Calculated properties

| crystal | case | theory | nearest-neighbour H_ads–Rh_surf distance [Å] |
|---|---|---|---|
| atomic H adsorbed on Al/Rh-terminated RhAl(110) precovered with 5.9 Al(CH3) per nm² | surface cell area 1.01 nm² | rev-vdW-DF2 | 1.83 |
| H atom adsorbed on Rh(111) at a H precoverage of 9.9 nm⁻² | surface cell area 1.01 nm² | rev-vdW-DF2 | 1.83 |